r2SCAN+D3(BJ) run on sudovikovite (PtSe2), Ga replacing Pt, substitution level 1/9 finished: unit-cell edge length a = 3.725 Å, unit-cell edge length c = 5.247 Å, average distance from the dopant site to its 6 nearest neighbors = 2.557 Å, lattice volume change on a per-atom basis = -0.079 %
r2SCAN run on Pd5Se4 (P21/c), P replacing Se (site 1 of 2), substitution level 1/16 finished: unit-cell edge length a = 6.655 Å, cell length b = 4.630 Å, unit-cell edge length c = 11.15 Å, average distance from the dopant site to its 4 nearest neighbors = 2.330 Å, lattice volume change on a per-atom basis = -0.826 %
r2SCAN run on YCu11Zn (P-1) finished: unit-cell edge length a = 4.786 Å, cell length b = 6.374 Å, unit-cell edge length c = 6.459 Å
r2SCAN run on ZnGeN2 (R3m) finished: unit-cell edge length a = 3.184 Å, unit-cell edge length c = 15.82 Å, calculated density = 5.954 g/cm3, mean nearest-neighbor separation = 1.872 Å, separation of the closest pair of atoms = 1.775 Å
PBEsol run on V3Mn4Si (R-3m), Nb replacing vanadium (8-fold site), substitution level 1/12 finished: unit-cell edge length a = 3.999 Å, unit-cell edge length c = 19.74 Å, average distance from the dopant site to its 8 nearest neighbors = 2.486 Å, lattice volume change on a per-atom basis = 1.499 %
r2SCAN run on TiRh5 (Cmmm), Mn substituting for Ti, 1 in 6 finished: unit-cell edge length a = 3.801 Å, cell length b = 11.49 Å, unit-cell edge length c = 3.810 Å, average distance from the dopant site to its 12 nearest neighbors = 2.701 Å, lattice volume change on a per-atom basis = -0.159 %
r2SCAN run on ScPb2BiO6 (P21/c), Sn substituting for Bi, 1 in 4 finished: unit-cell edge length a = 5.788 Å, cell length b = 5.831 Å, unit-cell edge length c = 10.05 Å, average distance from the dopant site to its 6 nearest neighbors = 2.079 Å, lattice volume change on a per-atom basis = -1.244 %
r2SCAN run on ordered K0.25Li0.75TaO3 (Im-3), W replacing Ta, substitution level 1/8 finished: unit-cell edge length a = 7.611 Å, average distance from the dopant site to its 6 nearest neighbors = 1.949 Å, lattice volume change on a per-atom basis = -0.224 %
PBEsol run on Rb2TeCl2Br4 (I4/m), Al substituting for Te, 1 in 4 finished: unit-cell edge length a = 7.283 Å, unit-cell edge length c = 10.80 Å, average distance from the dopant site to its 6 nearest neighbors = 2.442 Å, lattice volume change on a per-atom basis = -2.924 %
r2SCAN run on wurtzstannite Cu2CdGeS4, Br replacing S (site 2 of 3), substitution level 1/16 finished: unit-cell edge length a = 7.709 Å, cell length b = 6.561 Å, unit-cell edge length c = 6.413 Å, average distance from the dopant site to its 4 nearest neighbors = 2.661 Å, lattice volume change on a per-atom basis = 2.429 %
r2SCAN run on Y4TaN5 (I4) finished: unit-cell edge length a = 7.505 Å, unit-cell edge length c = 4.859 Å
r2SCAN run on L11 PtCu, Mo replacing Cu, substitution level 1/16 finished: unit-cell edge length a = 2.727 Å, unit-cell edge length c = 12.80 Å, average distance from the dopant site to its 12 nearest neighbors = 2.698 Å, lattice volume change on a per-atom basis = 0.924 %
r2SCAN run on Pb3CdSn3Te7 (P1) finished: unit-cell edge length a = 4.527 Å, cell length b = 7.824 Å, unit-cell edge length c = 13.79 Å
PBEsol run on SrLaAgSe3 (P21/m) finished: unit-cell edge length a = 7.548 Å, cell length b = 4.283 Å, unit-cell edge length c = 9.635 Å, calculated density = 6.129 g/cm3, mean nearest-neighbor separation = 2.824 Å, ∠(a, c) of the conventional cell = 96.44 degrees
PBEsol run on RuCo3Ge3Si (R3) finished: unit-cell edge length a = 6.539 Å, unit-cell edge length c = 7.941 Å
r2SCAN run on TiAl2 (I4/mmm) finished: unit-cell edge length a = 2.888 Å, unit-cell edge length c = 11.48 Å
r2SCAN run on Mg5Pd4Ni (P4/mmm) finished: unit-cell edge length a = 3.036 Å, unit-cell edge length c = 16.58 Å
r2SCAN run on WRuB4 (P-6m2) finished: unit-cell edge length a = 2.919 Å, unit-cell edge length c = 7.487 Å, calculated density = 9.863 g/cm3, mean nearest-neighbor separation = 1.950 Å, separation of the closest pair of atoms = 1.818 Å
r2SCAN run on β-Ag2CdI4 (I-42m) finished: unit-cell edge length a = 6.516 Å, unit-cell edge length c = 12.71 Å
r2SCAN run on LaAt3, Br replacing At (2-fold site) in a sheet, substitution level 1/24 finished: unit-cell edge length a = 4.499 Å, cell length b = 10.47 Å, thickness between the outermost atoms = 5.075 Å, average distance from the dopant site to its 2 nearest neighbors = 2.965 Å, per-atom area change ΔA/A_0 = -0.480 %
r2SCAN run on CaCoAsO4F (C2/c) finished: unit-cell edge length a = 6.713 Å, cell length b = 9.031 Å, unit-cell edge length c = 7.141 Å
r2SCAN run on La2Pd2Pb (P4/mbm), Au substituting for Pd, 1 in 12 finished: unit-cell edge length a = 8.066 Å, unit-cell edge length c = 3.915 Å, average distance from the dopant site to its 9 nearest neighbors = 3.136 Å, lattice volume change on a per-atom basis = 0.639 %
r2SCAN run on Ge2Si2C (Cm) finished: unit-cell edge length a = 12.07 Å, cell length b = 3.619 Å, unit-cell edge length c = 8.838 Å
HSE06 run on Sc6Al2PO11 (P1), pair in the far arrangement finished: unit-cell edge length a = 8.587 Å, cell length b = 8.778 Å, unit-cell edge length c = 8.585 Å, shortest P–P distance = 3.980 Å
r2SCAN run on ordered CsNa0.5Li1.5As (Pm) finished: unit-cell edge length a = 6.871 Å, cell length b = 4.635 Å, unit-cell edge length c = 7.233 Å
r2SCAN run on RhSn4 (C2/m) finished: unit-cell edge length a = 8.943 Å, cell length b = 8.943 Å, unit-cell edge length c = 5.822 Å
r2SCAN+D3(BJ) run on YHBrI (P63mc), Se replacing Br, substitution level 1/8 finished: unit-cell edge length a = 3.919 Å, unit-cell edge length c = 14.59 Å, average distance from the dopant site to its 6 nearest neighbors = 2.866 Å, lattice volume change on a per-atom basis = -0.513 %
r2SCAN run on M'-YTaO4 (P2/c), Sn replacing Ta, substitution level 1/4 finished: unit-cell edge length a = 5.147 Å, cell length b = 5.455 Å, unit-cell edge length c = 5.311 Å, average distance from the dopant site to its 6 nearest neighbors = 2.084 Å, lattice volume change on a per-atom basis = 0.711 %
r2SCAN run on InGa2As3 (Pmm2) finished: unit-cell edge length a = 4.107 Å, cell length b = 12.35 Å, unit-cell edge length c = 5.818 Å
r2SCAN+rVV10 run on ordered Sn0.5Ge0.5S0.125Se0.875 (Pm) finished: unit-cell edge length a = 4.557 Å, cell length b = 7.875 Å, unit-cell edge length c = 11.20 Å
PBEsol run on Ta2WMn, slab model of the (100) surface, parent-cubic {110} orientation, with a thickness of about 9 Å finished: unit-cell edge length a = 3.123 Å, cell length b = 8.800 Å, mean nearest-neighbor separation = 2.623 Å, thickness between the outermost atoms = 6.678 Å
PBEsol run on LaIrH6 (R-3m) finished: unit-cell edge length a = 4.620 Å, unit-cell edge length c = 11.62 Å